compound & symmetry & method & result \\
\hline
Sc$_7$Au$_2$Te$_2$ & #44 & r2SCAN & free-carrier plasma energy without interband screening 2.32 eV; minimum unscreened ħω_p over polarizations 0.64 eV; energy of the lowest-lying plasmon 14.19 eV; plasmonic figure of merit −ε′/ε″ at 633 nm 0.00; solar absorptance at zero transmittance 51 %; visible light transmittance of a 10 nm film 39 % \\
Pt$_8$Zn$_2$Si & #12 & r2SCAN & free-carrier plasma energy without interband screening 4.27 eV; minimum unscreened ħω_p over polarizations 3.58 eV; plasmonic figure of merit −ε′/ε″ at 633 nm 0.29; solar absorptance at zero transmittance 34 %; visible light transmittance of a 10 nm film 21 %; energy width ΔE of the hyperbolic window 0.00 eV \\
ScPd3In2 & P4/mmm & r2SCAN & free-carrier plasma energy without interband screening 5.83 eV; minimum unscreened ħω_p over polarizations 5.16 eV; energy of the lowest-lying plasmon 11.86 eV; plasmonic figure of merit −ε′/ε″ at 633 nm 0.30; solar absorptance at zero transmittance 39 %; visible light transmittance of a 10 nm film 37 % \\
Hf$_2$AlGe$_4$ & #115 & r2SCAN & free-carrier plasma energy without interband screening 3.89 eV; minimum unscreened ħω_p over polarizations 2.27 eV; energy of the lowest-lying plasmon 17.87 eV; solar absorptance at zero transmittance 42 %; visible light transmittance of a 10 nm film 19 %; energy width ΔE of the hyperbolic window 0.03 eV \\